Simulation summary

Within r2SCAN+rVV10, selenium monosulfide (SeS) (space group Fddd) (remark: has imaginary modes) is found to have a minimum phonon frequency (negative if imaginary) of -53 cm-1 and an upper limit of the phonon spectrum of 395 cm-1.
ErScS3 (space group Pnma) (at 600 K) was studied in r2SCAN meta-GGA, where its wavenumber below which vibrational modes carry 50% of the heat current equals 50 cm-1 and its wavenumber below which vibrational modes carry 90% of the heat current equals 257 cm-1.